Simulation summary

With r2SCAN+rVV10, we obtain for ZrCl4 on H-covered Ru(0001) (θ_H = 1 ML, fcc hollows) (adsorbed without dissociation, 0.99/nm²) a min. nonbonded d(Cl···Ru), Cl in adsorbate, Ru in surface of 3.90 angstrom and a largest change in d(Zr–Cl) from the free to the adsorbed molecule of 0.004 angstrom.